Computed values

At the OFR2 level, Al3AsSb2 (space group P-4m2) shows a hole mass (harmonic mean over directions) of 0.215 m_e.
According to r2SCAN, MgCdCu4O6 (space group Pmm2) has a density of 6.256 g/cm³, a lattice constant a of 3.996 Å, a lattice constant b of 9.767 Å, a lattice constant c of 3.311 Å, a mean distance from Mg to its 6 nearest neighbours of 2.135 Å and a mean distance from Cd to its 6 nearest neighbours of 2.347 Å.
At the r2SCAN level, Rh4As4Te3S (space group Cm) (lattice fixed to that of Rh4As4Se3S) shows a density of states within about 0.4 eV of the Fermi level of 0.088 states/eV per atom.
At the PBEsol level, BeZnSn2As4 (space group I-4) shows a mean electron effective mass of 0.04 m_e.
At the SevenNet-l3i5 (machine-learned potential) level, Cs3H2F (space group Immm) (+0.75% isotropic strain within the (001) plane) shows an energy relative to the unstrained cell of 0.138 meV/atom and a mean in-plane stress, positive in tension of 0.087 GPa.
According to SevenNet-0 (machine-learned potential), In4NPAs2 (space group P3m1) (+3% biaxial strain parallel to (10-10), zero out-of-plane strain) has a lowest optical phonon at the zone centre (negative if imaginary) of 29.43 cm⁻¹.
At the PET-OMat-S (machine-learned potential) level, Ga3AlN3Sb (space group Cm) (-1.2% biaxial strain in the (001) plane) shows an energy relative to the unstrained cell of 2.157 meV/atom and a mean in-plane stress, positive in tension of -1.987 GPa.
At the MACE-MPA-0 (machine-learned potential) level, ordered CdSe0.6Te0.4 (space group R3m) (+1.5% uniaxial strain parallel to [0001]) shows an energy relative to the unstrained cell of 1.166 meV/atom and a uniaxial stress, positive in tension of 0.764 GPa.
At the PBEsol level, Ga2Te5 (space group I4/m) shows a shear modulus (Hill average) of 19.82 GPa, a Young's modulus (Hill average) of 46.15 GPa, an elastic constant C11 of 50.38 GPa, an elastic constant C12 of 2.22 GPa and an elastic constant C13 of 9.52 GPa.
At the PBEsol level, K2GaH5 (space group P4/mmm) shows a lowest optical phonon at the zone centre (negative if imaginary) of 92.05 cm⁻¹.
According to HSE06, AlB2-type ScB2 (space group P6/mmm) has a lowest optical phonon at the zone centre (negative if imaginary) of 426.1 cm⁻¹.
At the PBEsol level, Ba2AuSi (space group R3m) shows a phonon-limited resistivity at 300 K of 80.1 μΩ cm.
According to PBEsol, AlLa2Y (space group I-4m2) (remark: without LO-TO splitting) has a highest zone-center phonon frequency of 183 cm-1.
At the LDA level, NaH3N3C3O3Cl (space group R3m) (-0.75% isotropic strain within the (0001) plane) shows a mean in-plane stress, positive in tension of -0.348 GPa.
According to HSE06, CuHg2BS4 (space group I-4) has a volume of 19.3 Å³/atom.
According to Stillinger-Weber (force field), Hg3Zn2STe4 (space group Cm) has a volume of 29.6 Å³/atom.